Calculated properties

Within AM05, CoMo2 (Fm-3m, cubic) is found to have a formation energy per atom of 0.69 eV per atom.
TiHfY2O7 (Cm, monoclinic) was studied in DFT-r2SCAN, where its formation energy per atom equals -3.65 eV per atom.